Simulation summary

We ran PBEsol on rescaled r²SCAN geometries on a substrate-free layer, 1.13 nm thick, parallel to the (110) plane of aluminum (Al) in Fm$\bar{3}$m, no. 225 (thickness 8 ML, temperature 300 K, current direction [001]) (remark: not checked against measurements) and found that its ballistic conductance per unit width for a Fermi level shift of -0.2 eV is 18.6 G₀/nm, its ballistic conductance per unit width for a Fermi level shift of -0.1 eV is 19.2 G₀/nm, its ballistic conductance per unit width for a Fermi level shift of +0.1 eV is 18.7 G₀/nm and its ballistic conductance per unit width for a Fermi level shift of +0.2 eV is 18.2 G₀/nm.

We ran HSE06//r²SCAN+rVV10 on the reaction HBr(g) → HBr(surface, split or whole) on initially bare monoclinic HfO$_{2}$ ($\bar{1}$11) surface at a HBr coverage of 0.8 nm⁻² (1.31 nm² surface cell) (remark: not checked against measurements) and found that its ΔE$_{r}$ averaged over coverage from 0 to this value is -1.92 eV.

When an oxygen divacancy in corundum (aluminum oxide) (most stable configuration of each charge state) is calculated with HSE (remark: the supercell may bias an open shell's anisotropy; not checked against measurements), the change in defect formation energy at -1.5% volumetric strain under hydrostatic deformation, charge state +1, Fermi level at the VBM is -6 meV, the change in defect formation energy at +1.5% volumetric strain under hydrostatic deformation, charge state +1, Fermi level at the VBM is -6 meV, the E$_{form}$(ε$_{biax}$ = -2%) − E$_{form}$(ε$_{biax}$ = 0), (001) plane, q = +1, E$_{F}$ = E$_{V}$ is -24 meV, the E$_{form}$(ε$_{biax}$ = +2%) − E$_{form}$(ε$_{biax}$ = 0), (001) plane, q = +1, E$_{F}$ = E$_{V}$ is 131 meV, the strain-induced shift in formation energy for the lowest-energy defect orientation, uniaxial stress along [100], -1% strain, q = +1, E$_{F}$ = E$_{VBM}$ is -17 meV and the strain-induced shift in formation energy for the lowest-energy defect orientation, uniaxial stress along [100], +1% strain, q = +1, E$_{F}$ = E$_{VBM}$ is 15 meV.

When the deprotonation of aqueous [Cr(NH$_{3}$)(H$_{2}$O)$_{5}$]³⁺ to give [Cr(NH$_{3}$)(OH)(H$_{2}$O)$_{4}$]²⁺ and H⁺ is calculated with ωB97M-V/C-PCM//B3LYP-D4 with no outer waters and a literature proton hydration energy (remark: the same calculation in ωB97M-V/SMD missed its lab check), the acid dissociation constant (pKa) at 25 °C is -10.5.

When the gas-phase reaction GaMe2(NSi2H6) → GaMe2 + NSi2H6 (NSi2H6: disilylamido) is calculated with a collision-limit estimate on ωB97M(2)//PBE0-D3(BJ) (remark: not checked against measurements), the log10 k$_{∞}$ (s⁻¹), upper bound, 200 °C is -27.8, the log10 k$_{∞}$ (s⁻¹), upper bound, 300 °C is -19.5 and the log10 k$_{∞}$ (s⁻¹), upper bound, 400 °C is -13.8.

When the gas-phase dissociative electron attachment e⁻ + MoCl3(NEt2) → MoCl2(NEt2) + Cl⁻ is calculated with r²SCAN-D4//ωB97X-D3(BJ) (remark: not checked against measurements), the 0 K thermochemical limit for the reaction is 0.04 eV.

We ran r²SCAN on N substituting for O, with extra H, close to the interface of amorphous Al$_{2}$O$_{3}$ with bixbyite-type In$_{2}$O$_{3}$(001) (in bixbyite In$_{2}$O$_{3}$, 7.2 Å from interface 1) (remark: one site in one model; shallow levels aren't counted; the passivant doesn't stay bonded at the defect) and found that its most stable charge state for E$_{F}$ at the bixbyite In$_{2}$O$_{3}$ VBM is 3 e and its energetically favored defect charge for a Fermi energy at the bottom of the bixbyite In$_{2}$O$_{3}$ conduction band is 0.00 e.

When Pt_6/AlN(10$\bar{1}$0) (clean surface) (unreacted with the surface) is calculated with rev-vdW-DF2 (remark: the same calculation in r2SCAN+rVV10 missed its lab check; a larger cell may hold a lower, longer shape), the energy of the heaped or upright form less the flat-lying form is 0.18 eV.

We ran PBE0-D3(BJ)//ωB97X-D3(BJ) on the gas-phase dissociative ionization e⁻ + Zr(NEt2)2 → Zr(NEt2)⁺ (rearranged) + NEt2 + 2 e⁻ (remark: not checked against measurements; a ground state's spin is unsure) and found that its 0 K thermochemical limit for the reaction is 9.17 eV.

When gaseous WO (name: tungsten monoxide) is calculated with r²SCAN-D4//ωB97X-D3(BJ) (remark: the singlet is spin-contaminated, so the true gap is probably about twice this; a ground state's spin is unsure), the E$_{el}$(S = 0) − E$_{el}$(S = 1) is -0.03 eV.

We ran r²SCAN on r²SCAN+rVV10 geometries on the adsorbed product of the step HfCl4 → HfCl3* + Cl* on bare GaAs(110) (coverage 0.74 per nm²) (remark: the product may have lower forms) and found that its E$_{vac}$(with adsorbate) − E$_{vac}$(without adsorbate) is 0.05 eV.

When La3GaBr3 in Pm-3m (r2SCAN structure) is calculated with r²SCAN + SOC + Boltzmann transport with a constant mean free path (remark: not checked against measurements; without dispersion, so weakly bound layers or chains may lie too far apart), the transverse Lorentz-force magnetoresistance Δρ/ρ (mean over three axes, B × MFP = 100 T nm) is 1.3 %, the transverse Lorentz-force magnetoresistance Δρ/ρ (mean over three axes, B × MFP = 1000 T nm) is 45 %, the ordinary (orbital) longitudinal magnetoresistance averaged over three axes at a field–mean-free-path product of 100 T nm is 0.30 % and the ordinary (orbital) longitudinal magnetoresistance averaged over three axes at a field–mean-free-path product of 1000 T nm is 3.8 %.

When hydrogen transfer from adsorbed Ta(CH$_{3}$)(NH$_{2}$)Cl$_{2}$ to the N-terminated ε-TaN(10$\bar{1}$1) surface to form adsorbed Ta(CH$_{3}$)(NH)Cl$_{2}$ is calculated with rev-vdW-DF2 (remark: this method missed its lab check), the activation barrier relative to the adsorbed reactant is 0.97 eV.

We ran r²SCAN on interstitial N in a stack of amorphous Al2O3 between Mo(110) electrodes with 6.2 more O per nm² (1.3 Å from the electrode's outer plane at interface 1, 8.9×10¹³ per cm²) (remark: one site in one model; the defect moves or rebonds away from this site) and found that its electrons donated by the defect to the electrode (Bader) is -1.19, its length of the shortest bond formed by the N atom, with Al is 1.87 angstrom and its net Bader charge of the N atom is -1.57 e.

When Fe:ZrO$_{2}$ in the antipolar Pbca phase, 6.25 cation% Fe, with compensating V_O on 1.56% of O sites (fully relaxed, single Zr$_{30}$Fe$_{2}$O$_{63}$ SQS) is calculated with HSE06 on r²SCAN+rVV10 geometries (remark: not checked against measurements), the E − E_Pca2_1 is 1.2 meV per formula unit.

When a hydroxyl's H at an O vacancy holding two H (charge +2) in amorphous In-Ga-Zn-O (In:Ga:Zn = 1:1:4) is calculated with HSE06 on r²SCAN geometries (remark: such values missed their lab check, which had only other elements; a learned potential made the glass), the mean magnitude of the ²H quadrupolar coupling constant C_Q over 4 sites is 0.263 MHz, the unsigned quadrupolar coupling C_Q of the ²H nucleus, lowest value among 4 sites is 0.246 MHz, the ²H nuclear quadrupole coupling constant C_Q (absolute value, maximum over 4 sites) is 0.275 MHz and the spread (1 s.d.) in the absolute value of the nuclear quadrupole coupling constant C_Q of ²H among 4 sites is 0.012 MHz.